DFT results

r2SCAN gives Ge on Si's site at the 90° Shockley partial in Si [Fd-3m] (Burgers vector 1/6⟨112⟩, line along ⟨110⟩, glide plane (111), core structure: glide set, with the single-period reconstruction, one defect per 15.4 Å of line) a nearest-neighbor distance of Ge at the dislocation core, charge state 0 of 2.41 angstrom, a Löwdin Q(Ge), core site, charge state 0 of -0.07 e, a separation between the most favourable binding site and the centre of the dislocation core in charge state 0 of 3.5 angstrom and an excess Voronoi volume of its most stable site in the clean dislocation core, for charge state 0 of 6.3 %. r2SCAN predicts that an extra Ge atom in phosphosilicate glass with one P to eight Si (q = 0, average of the lowest-energy sites of the cells) (remark: this method missed its lab check; the glass is a bond-switching model) has a first-neighbour distance of the Ge atom of 1.82 angstrom. PBEsol predicts that Pt-site Ge impurity at the 60° dislocation (b = 1/2⟨110⟩) in Pt [Fm-3m] (b = 1/2⟨110⟩, line direction ⟨110⟩, slip plane (111), defect spacing of 8.3 Å along the line) has a nearest-neighbor distance of Ge in the bulk of 2.74 angstrom and a q_Löwdin(Ge), bulk of -0.36 e. PBEsol predicts that Ge on W's site at the ⟨100⟩ edge dislocation in W [Im-3m] (Burgers vector ⟨100⟩, line along ⟨011⟩, glide plane (011), one defect per 8.9 Å of line) has a shortest bond length of Ge at the dislocation core of 2.52 angstrom, a Löwdin charge on Ge at the dislocation core of -0.44 e, a distance of the lowest-energy site from the dislocation core centre of 1.6 angstrom and an excess Voronoi volume of its most stable site in the clean dislocation core of -5.7 %. r2SCAN gives interstitial Ge in H-free amorphous SiOC at 9% C (q = 0, average of the lowest-energy sites of the cells) (remark: this method missed its lab check; the glass is a bond-switching model) a first-neighbour distance of the Ge atom of 1.89 angstrom. r2SCAN gives Ge_P substitutional defect at a 30° Shockley partial with B core in BP [F-43m] (Burgers vector 1/6⟨112⟩, line along ⟨110⟩, glide plane (111), core structure: glide set, with its core atoms paired along the line, one defect per 12.8 Å of line) a nearest-neighbor distance of Ge at the dislocation core, charge state -1 of 2.02 angstrom, a Löwdin Q(Ge), core site, charge state -1 of 0.42 e, a separation between the most favourable binding site and the centre of the dislocation core in charge state -1 of 2.8 angstrom and an excess Voronoi volume of its most stable site in the clean dislocation core, for charge state -1 of 7.2 %.